Calculated properties

Calculations on Si at the Σ13 (510)[001] symmetric tilt grain boundary in fcc Cu (most stable site, one solute atom per 0.98 nm²) with r²SCAN yield a shortest Si–Cu interatomic distance involving the solute of 2.28 Å, a QTAIM charge of the Si solute of 0.19 e and a Voronoi volume V_V of solute Si of 11.4 Å³.